According to TASK, full-Heusler Co2MnGe (biaxial ε_∥ = -0.8%, (001) plane) has an average DOS within approximately ±0.2 eV of the Fermi level of 0.422 states/eV per atom, a mean Fermi velocity ⟨v_F⟩ of 4.734 10⁵ m/s, a spin polarisation in the vicinity of the Fermi level of 10.65 % and a highest spin moment of any atom of 3.503 μB. In the lab, unstrained Co2MnGe (L21, Fm-3m) shows an ordered moment of 3.6 μB (for Mn). According to DFT (r2SCAN), Co3Pu in R-3m (biaxial ε_∥ = +1.5%, (0001) plane) has an average DOS within approximately ±0.4 eV of the Fermi level of 1.659 states/eV per atom, a spin polarisation in the vicinity of the Fermi level of -5.64 % and a highest spin moment of any atom of 4.434 μB. At the PBEsol+DMFT level, Pb2Ir3Co3Ca4 in R-3m (biaxial ε_∥ = +1%, (0001) plane) shows a highest long-lived on-site d-electron moment in the paramagnetic (PM) phase of 1.153 μB, a highest instantaneous on-site magnetic moment of the d electrons of 1.671 μB and a mass enhancement m*/m of 3.515. At the PBEsol+DMFT level, TiHf4SSe9 in P3m1 shows a highest long-lived on-site d-electron moment in the paramagnetic (PM) phase of 0.059 μB and a highest instantaneous on-site magnetic moment of the d electrons of 1.423 μB. According to DFT (r2SCAN), Hf2TaCo9 in R-3m has a mass density of 12.07 g/cm^3, a mean nearest-neighbour (NN) spacing of 2.417 angstrom, a unit cell dimension a of 4.680 angstrom, a cell parameter along the c axis of 23.24 angstrom and a mean Ta-site bond distance (CN = 20) of 2.936 angstrom. According to SevenNet-0 (machine-learned potential), TaW2Pb in Ama2 (remark: doubtful: it relaxed to a cell whose proportions differ from the given one's by over 8%) has a formation enthalpy of 0.47 eV per atom. According to DFT (r2SCAN), In2MgP2 in P63/mmc has a formation enthalpy of -0.41 eV per atom. According to vdW-DF3-opt1, COSe in R3m has an elastic stiffness coefficient c33 of 38.66 GPa, an elastic stiffness coefficient c44 of 3.31 GPa and a VRH Poisson's ratio of 0.253. According to DFT (LDA), PbMgSSe in R3m has a formation enthalpy of -0.92 eV per atom. According to WC, Al2Sc2YN5 in R3m (remark: doubtful: it includes the strain energy of another functional's geometry) has a formation enthalpy of -1.62 eV per atom. At the DFT (LDA) level, SnAg2SrSe4 in I-42m shows a formation enthalpy of -0.64 eV per atom. According to r2SCAN+D3(BJ), InGa4AlN6 in P3 (-1% uniaxial strain along [0001]) has a calculated direct band gap of 2.283 eV. According to DFT (r2SCAN), LaZrP2 in R-3m has a calculated VBM–CBM gap of 0.00 eV. At the LC-ωPBE level, NaTlAu2I4 in I222 shows a V/N of 38.1 Å³ per atom. At the DFT (r2SCAN) level, ZnNi5 in P6/mmm shows a mass density of 8.244 g/cm^3, a mean nearest-neighbour (NN) spacing of 2.380 angstrom, a unit cell dimension a of 4.568 angstrom, a cell parameter along the c axis of 4.001 angstrom and a minimum nearest-neighbour distance for Ni of 2.284 angstrom. At the DFT (LDA) level, 1T-chromium ditelluride in P-3m1 (cell parameters taken from NbTe2) shows an average DOS within approximately ±0.2 eV of the Fermi level of 0.601 states/eV per atom, a mean Fermi velocity ⟨v_F⟩ of 3.911 10⁵ m/s, a spin polarisation in the vicinity of the Fermi level of 60.06 % and a highest spin moment of any atom of 2.319 μB.